Simulation summary

PBEsol on rescaled r²SCAN geometries run on AuAl2 (Fm-3m), free-standing 0.48 nm diameter [100] nanowire, 6 atoms per repeat, as Al4Au2, 300 K, current along the wire (remark: not checked against measurements) finished: ballistic conductance (Fermi level shifted by -0.2 eV) = 1.95 G₀, ballistic conductance (Fermi level shifted by -0.1 eV) = 2.07 G₀, ballistic conductance (Fermi level shifted by +0.1 eV) = 2.62 G₀, ballistic conductance (Fermi level shifted by +0.2 eV) = 3.00 G₀
harmonic transition-state theory on optB88-vdW//rev-vdW-DF2 run on *CH3NC(CH3)NCH + *O → *CH3NC(CH3)NC + *OH on Co(0001) (remark: the same calculation in rev-vdW-DF2 missed its lab check on barriers) finished: log10 of the forward rate constant in s⁻¹ (200 °C, per site at unit coverages) = 0.1, log10 of the forward rate constant in s⁻¹ (300 °C, per site at unit coverages) = 2.4, log10 of the forward rate constant in s⁻¹ (400 °C, per site at unit coverages) = 4.0, log10 of the backward rate constant in s⁻¹ (300 °C, per site at unit coverages) = 2.6
ωB97M-V//r²SCAN+rVV10 run on H-covered Ge(001)-2×1, reaction GeH3SiH3(g) + H* → SiH3* + GeH4(g) (exchange with a surface group; the molecule's Si atom gives one of its own H atoms to the leaving group, and takes the surface's) at a surface Ge atom, 2.56 nm² cell (remark: not checked against measurements) finished: adsorption energy before reaction (negative if bound) = -0.51 eV, reaction energy (from the separated reactants to the separated products) = -0.30 eV, reaction energy (from the separated reactants to the adsorbed products, before desorption) = -0.54 eV, desorption energy of the gaseous product = 0.24 eV
rev-vdW-DF2 run on *NH3 + *F → *NH2 + *HF on Pt(111) finished: N-H distance in the transition state (breaking bond) = 1.83 Å, H-F distance in the transition state (forming bond) = 0.96 Å, magnitude of the transition state's imaginary frequency (rigid slab) = 151 cm-1, net Bader charge on the adsorbate in the transition state = -0.27 e, zero-point correction to the forward barrier = -0.09 eV
r2SCAN run on Pd2Si (palladium silicide) (P-62m, no. 189), zirconium diffusing by the vacancy mechanism, on the Pd sublattice, in a pair with one Pd vacancy finished: Bader charge of Zr (at the transition state) = 1.69 e, magnetic moment of Zr (at the transition state) = 0 μB, relaxation volume (at the transition state) = 7.4 Å³, shortest Zr-Si distance (at the transition state) = 2.75 Å, shortest Zr-Pd distance (at the transition state) = 2.75 Å
PBEsol on HSE06 geometries run on alpha-alumina, pair made of substitutional zinc on the aluminum site and substitutional fluorine on the oxygen site, charge -1, spin 1/2, about C1 symmetry, nucleus: Al with 5 O at 1.83 to 2.00 Å, 3.27 Å from the atom with the most spin (remark: this charge is never the stable one; the isotropic part lacks core polarization) finished: isotropic ²⁷Al hyperfine coupling a = 370 MHz, axial ²⁷Al hyperfine coupling b (A∥ = a + 2b) = 13.7 MHz
PBE0-D3(BJ)/SMD//B3LYP-D4 with 12 explicit outer waters run on reaction [Rh(H2O)6]³⁺ + CH2N5⁻ ⇌ [Rh(CH3N5)(OH)(H2O)4]²⁺ + H2O in aqueous solution, ligand, in any protonation state: 5-aminotetrazolate (remark: the same calculation in ωB97M-V/SMD missed its lab check; the method's mean absolute error on like measurements is 3.3 log units) finished: log10 of the binding constant at 25 °C = 12.3
DD-PBE0 on HSE06 geometries run on GaP (gallium phosphide), pair made of substitutional magnesium on the gallium site and substitutional cadmium on the gallium site, charge -1, spin 1/2, about Cs symmetry, nucleus: P with 3 Ga at 2.33 to 2.35 Å and 1 Cd at 2.52 Å, 3.92 Å from the atom with the most spin finished: net spin on the atom (in its Voronoi cell) = 0.131 electrons
HSE06 run on oxygen vacancy with incorporated fluorine near the interface between amorphous Hf0.5Zr0.5O2 and the amorphous SiO2 beneath it, 1.2 Å from interface 1 on the amorphous Hf0.5Zr0.5O2 side (remark: one site in one model) finished: net spin moment (charge state +1) = 0.00 μB, length of the F atom's shortest bond, to Hf (charge state +1) = 2.104 Å, intrinsic atomic orbital (IAO) charge of the F atom (charge state +1) = -0.47 e
RPBE//rev-vdW-DF2 run on HN(CH3)2 on the Sc/Si-terminated ScSi(010) surface (c < a < b setting) (remark: the same calculation in rev-vdW-DF2 missed its lab check on binding energies) finished: harmonic free energy of adsorption at 10 Pa (200 °C) = 0.71 eV, harmonic free energy of adsorption at 10 Pa (300 °C) = 0.95 eV, harmonic free energy of adsorption at 10 Pa (400 °C) = 1.19 eV
RPBE run on Re diffusion along the coincidence-site-lattice interface between Rh(111) and Al-terminated α-Al2O3(0001), 3:1 supercell match, relative rotation 30°, with the strain (-2.2% and -2.2%) applied to Al2O3 (remark: the same calculation in r2SCAN missed its lab check; an idealized interface; the cell's two interfaces act on each other across the thin layer) finished: migration barrier of the pair of substitutional Re and a vacancy on Rh sites (along [-101]) = 2.93 eV, migration barrier of the pair of substitutional Re and a vacancy on Rh sites (along [1-21]) = 2.93 eV
LAK on r²SCAN geometries run on amorphous GaZnO_x (Ga/Zn = 1/5), Ga atom (bonded to 4 O; 3.99 Å from the defect) at an O vacancy holding one H (charge -1; as H on metal; the missing O was bonded to 1 Ga and 3 Zn; nearest metals Ga at 1.7 Å, Zn at 1.8 Å, Zn at 2.3 Å, Zn at 2.6 Å and Zn at 3.1 Å) (remark: such values missed their lab check; a learned potential made the glass; it may ionize in a larger cell; metals trap two of the electrons, and in HSE06 such forms are almost never as stable as charge +1) finished: quadrupole coupling C_Q of ⁷¹Ga = -13.4 MHz
LAK on r²SCAN geometries run on a-In–Ga–Zn–O with cation ratio In:Ga:Zn = 4:1:1, In atom (bonded to 5 O; 3.62 Å from the defect) at interstitial H (charge +1; as a hydroxyl; nearest metals Zn at 2.3 Å, Ga at 2.5 Å, In at 2.6 Å, In at 3.4 Å and In at 3.4 Å) (remark: such values missed their lab check, which had only other elements; a learned potential made the glass; includes a lasting rearrangement of the glass) finished: quadrupole coupling C_Q of ¹¹⁵In = -259 MHz
r²SCAN ΔSCF run on ordered Hf0.5Zr0.5O2 (Pc, no. 7), pair made of substitutional scandium on the hafnium site and substitutional fluorine on the oxygen site, polar orthorhombic phase, Hf and Zr in alternate (001) planes, charge 0, on the O site with 2 Hf at 2.04 to 2.13 Å and 1 Zr at 2.17 Å, atom: Sc with 6 O at 2.11 to 2.31 Å and 1 F at 2.15 Å, part of the defect (remark: such values missed their lab check, which had only other elements) finished: core-level Sc 2p binding-energy shift (relative to Sc on Hf's site at charge -1) = 0.37 eV, initial-state part of the Sc 2p shift (relative to Sc on Hf's site at charge -1) = 0.34 eV, final-state (screening) part of the Sc 2p shift (relative to Sc on Hf's site at charge -1) = 0.03 eV
RPBE on rescaled r²SCAN geometries run on NbAs (I41md), free-standing 4.12 nm thick (001) film, 28 atomic layers, unlike faces with the top one Nb-terminated finished: largest atomic magnetic moment = 1.04 μB, lowest atomic magnetic moment (negative if opposed to the largest) = -0.03 μB, net sum of the atomic magnetic moments (per 28-atom cell) = 1.06 μB
TASK on r²SCAN geometries run on Sn-substituted α-Ga2O3 (R-3c) ([Sn] = 1.3×10²¹ cm⁻³, 3.12% of Ga sites), neutral dopants in a periodic supercell, undoped r2SCAN lattice parameters, without SOC (remark: the same calculation in HSE06 missed its lab check) finished: optical effective mass (undoped host with as many electrons in rigid bands) = 0.447 m_e, unscreened plasma energy (undoped host with as many electrons in rigid bands) = 2.00 eV
HSE06 (partly with r²SCAN force constants) + T-matrix and Boltzmann transport run on rutile tin dioxide, substitutional cobalt on the tin site, charge state 0, 1 unpaired electron, defect density 1e20 cm⁻³, isotropic average (remark: the same calculation in r2SCAN missed its lab check; leaves out scattering by the defect's spin or reorientation) finished: lattice thermal conductivity at 300 K (free paths limited by boundaries to 20 nm) = 10.8 W/(m K), lattice thermal conductivity at 300 K (free paths limited by boundaries to 100 nm) = 19.9 W/(m K), lattice thermal conductivity at 300 K (free paths limited by boundaries to 1000 nm) = 31.4 W/(m K)
r²SCAN + T-matrix and Boltzmann transport run on 4H-silicon carbide, substitutional potassium on the carbon site, hexagonal C position in the 4H lattice, charge q = +1, 2 unpaired e⁻, free-carrier scattering omitted, defects at 1E20/cm3 (remark: this method missed its lab check on dopants that give free carriers; the defect's scattering is probably a little low; leaves out scattering by the defect's spin or reorientation) finished: lattice thermal conductivity at 300 K (perpendicular to c) = 181 W/(m K), lattice thermal conductivity at 300 K (along c) = 157 W/(m K)
HSE06 on r²SCAN geometries run on amorphous InGaO_x (In/Ga = 1/1), O atom (bonded to 1 In and 2 Ga at 1.82 to 2.09 Å), defect-free, melt-quenched sample 6 (remark: such values missed their lab check; a learned potential made the glass) finished: quadrupole coupling C_Q of ¹⁷O = 5.35 MHz
PBEsol on HSE06 geometries run on Al2O3 on GaN(0001), interstitial H (charge -1; 5.2 Å into the amorphous Al2O3 from the interface at the Ga face (0001) of GaN; nearest its centre are H at 0.0 Å, Al at 1.6 Å and Al at 2.3 Å) in a stack (remark: atoms' shifts narrowly missed their lab check; one small model of the interface; the glass has partly ordered; atoms move off their sites) finished: initial-state O 1s binding-energy shift caused by the defect (mean over 2 atoms 2.9 Å from the defect's centre) = -0.38 eV, initial-state Al 2p binding-energy shift caused by the defect (one atom 2.9 Å from the defect's centre) = -0.23 eV, initial-state O 1s binding-energy shift caused by the defect (one atom 3.1 Å from the defect's centre) = -0.40 eV, initial-state Al 2p binding-energy shift caused by the defect (one atom 3.1 Å from the defect's centre) = -0.09 eV, initial-state Al 2p binding-energy shift caused by the defect (one atom 3.2 Å from the defect's centre, the lower in value of 2 sorts there) = -0.90 eV, initial-state Al 2p binding-energy shift caused by the defect (one atom 3.2 Å from the defect's centre, the higher in value of 2 sorts there) = -0.29 eV
transition-state theory on RPBE with r²SCAN+rVV10's prefactor run on single adsorbed Al atom on Al(111) surface-alloyed with Ga to 25% of the top layer (remark: not checked against measurements; the added element's arrangement is assumed; the prefactor is assumed, and may be tenfold off) finished: rate per path of exchange with a surface atom (25 °C) = 1.9e+07 s⁻¹, rate per path of exchange with a surface atom (100 °C) = 2.1e+08 s⁻¹, rate per path of exchange with a surface atom (250 °C) = 3.3e+09 s⁻¹, rate per path of exchange with a surface atom (400 °C) = 1.5e+10 s⁻¹
r2SCAN run on near-interfacial N_i defect in an a-HfO2/a-InGaZn4O7 stack, 0.6 Å into the amorphous HfO2 from interface 2, bonded to 3 O at charge +5, bonded to 1 Hf + 1 In + 1 O + 1 Zn at charge -1 (remark: one site in one model; includes a wider rearrangement of the stack; the defect moves or rebonds away from this site; not converged with the cell's size; the same calculation in HSE06 missed its lab check) finished: effective correlation energy U (charge 0) = -0.09 eV
harmonic transition-state theory on RPBE//rev-vdW-DF2 run on the reaction acac* → CH3C(O)CHC(CH2)O* + H* on Al/Ru-terminated RuAl(110), acac: acetylacetonate finished: log10 of the forward rate constant in s⁻¹ (200 °C) = 7.1, log10 of the forward rate constant in s⁻¹ (300 °C) = 8.1, log10 of the forward rate constant in s⁻¹ (400 °C) = 8.8, log10 of the backward rate constant in s⁻¹ (300 °C, per site at unit coverages) = 7.1
LAK with a full core hole on r²SCAN geometries run on amorphous In-Zn oxide (In:Zn = 1:2), O atom (neighbours Zn at 1.96 Å (which has 4 O), Zn at 2.01 Å (4 O), Zn at 2.02 Å (4 O), In at 2.13 Å (5 O)), defect-free, quenched sample 6, 1 eV broadening, energy scale calibrated to ZnO's measured peak (remark: such values missed their lab check; a learned potential made the glass) finished: onset of the O K-edge absorption (where the cross-section reaches 0.25 Mb) = 532.13 eV, centroid of the O K-edge absorption (over 528 to 548 eV) = 538.36 eV, peak energy of the O K-edge absorption (1st of 2 peaks) = 534.0 eV, peak energy of the O K-edge absorption (2nd of 2 peaks) = 539.1 eV
HISS run on V_O+NH defect near the interface of orthorhombic-phase HfO2(100) on amorphous SiO2, located 0.3 Å inside the orthorhombic HfO2 layer from interface 1 (remark: one site in one model; the passivant doesn't stay bonded at the defect; includes a wider rearrangement of the stack; its depth differs with its charge; the same calculation in HSE06 missed its lab check) finished: transition level above valence band of orthorhombic HfO2 (+4/+3) = 1.57 eV, transition level above valence band of orthorhombic HfO2 (+3/0) = 2.35 eV
r²SCAN ΔSCF on r²SCAN+rVV10 geometries run on pristine (101) facet of anatase TiO2, surface Ti atom (bonded to 5 O, and to F of the adsorbate; 0.6 Å below the adsorbate-free surface's top heavy atom) beside reacted SiF4 (split into F3Si (on O and Ti) and F (on Ti)), adsorption density 0.86 nm⁻² (remark: its lab check passed, but had no case like this; other products may be lower; less sure for a transition metal in a compound) finished: initial-state part of the Ti 2p3/2 shift (relative to the substrate's own line) = 0.21 eV
LAK on r²SCAN geometries run on amorphous-phase In2O3, H atom (neighbours In at 1.90 Å (which has 4 O), In at 2.04 Å (5 O); nearest O at 2.57 and 2.64 Å) at interstitial H (charge -1; as H on metal; nearest metals In at 1.9 Å, In at 2.0 Å, In at 2.8 Å, In at 3.0 Å and In at 3.3 Å) (remark: such values missed their lab check, which had only other elements; a learned potential made the glass; usually not the lowest form at this charge) finished: quadrupole coupling C_Q of ²H = 0.058 MHz, field-gradient asymmetry η = 0.15
HSE06 on r²SCAN geometries run on amorphous GaZnO_x (Ga/Zn = 1/1), O atom (neighbours Ga at 1.87 Å (which has 5 O), Ga at 1.91 Å (3 O), Zn at 1.98 Å (4 O); 2.33 Å from the defect) at an O vacancy holding one H (charge 0; as H on metal; the missing O was bonded to 2 Ga and 2 Zn; nearest metals Ga at 1.7 Å, Ga at 1.9 Å, Zn at 2.2 Å, Zn at 2.4 Å and Zn at 3.5 Å) (remark: a learned potential made the glass; this form is never the stable one in HSE06) finished: net s spin on the atom (in its PAW sphere) = 0.005 electrons, net p spin on the atom (in its PAW sphere) = 0.050 electrons
harmonic transition-state theory on r²SCAN+rVV10//rev-vdW-DF2 run on reaction SiH2Cl2* → SiH2Cl* + Cl* on Si-terminated MnP-type RhSi(011) (axes b < a < c) precovered with 8.8 Cl per nm², supercell area of 1.58 nm² (remark: the same calculation in rev-vdW-DF2 missed its lab check on clean surfaces' barriers) finished: log10 of the forward rate constant in s⁻¹ (200 °C) = -7.9, log10 of the forward rate constant in s⁻¹ (300 °C) = -4.5, log10 of the forward rate constant in s⁻¹ (400 °C) = -2.1, log10 of the reaction probability per collision from the gas (300 °C, if the layer doesn't block it) = -17.7
rev-vdW-DF2 run on Ti5Si3(0001) slab with one I atom substituted at the Si site 5.1 Å below its Si/Ti-terminated surface (remark: run without spin, though it may be magnetic) finished: height of I above the clean surface's top atoms = -5.11 Å, displacement of I from the lattice site = 0.08 Å, distance from I to the nearest Ti = 2.65 Å, distance from I to the nearest Si = 3.11 Å, Bader charge of I = -1.16 e, largest displacement of a host atom = 0.16 Å
ωB97X-D3(BJ) run on gas-phase conversion of NbF4I to NbF3I2 via protonolysis by HI with release of HF finished: Nb-F distance (reacting bond in the first reactant) = 1.84 Å, Nb-F Mayer bond order (reacting bond in the first reactant) = 0.97, Hirshfeld charge on the Nb in the first reactant = 0.98 e, H-I distance (reacting bond in the second reactant) = 1.61 Å, H-I Mayer bond order (reacting bond in the second reactant) = 0.99
r2SCAN run on ZnO (zinc oxide), pair made of a zinc vacancy and substitutional nitrogen on the oxygen site, total magnetic moment 2 μB for q = +1 and 1 μB for q = 0, metastable configuration at q = +1 (remark: one charge is never the lowest (negative U); such barriers missed their lab check, and real ones can be far lower) finished: classical capture barrier from the configuration-coordinate curves (hole capture at charge 0) = 0.00 eV